First-principles data

Compound & Symmetry & Case & Method & Surface energy [J/m2] \\
\hline
Pb₄SnTe₅ & Immm, No. 71 & (100) surface, 6.8 Å thick & SevenNet-l3i5 (machine-learned potential) & 0.41 \\